DFT results

According to HISS, an N vacancy near the interface of SiO₂ on Si₃N₄ (1.8 Å from interface 1 in a-Si₃N₄, coordinated by 3 Si) (remark: one site in one model; the defect moves or rebonds away from this site; the same calculation in HSE06 missed its lab check) has a transition level above valence band of amorphous Si3N4 (+1/-1) of 3.01 eV.